Calculated properties

At the DFT-r2SCAN level, Ti3Ag (space group Pm-3m) (ε_biax = +2% in the (001) plane, all other strains zero) shows a density of states within about 0.2 eV of the Fermi level of 1.701 states/eV per atom, a mean Fermi velocity of 1.552 10⁵ m/s and a largest spin moment on one atom of 0.002 μB. At the DFT-PBEsol level, ScBiAl2O6 (space group R3) shows a volume of 10.3 Å³ per atom.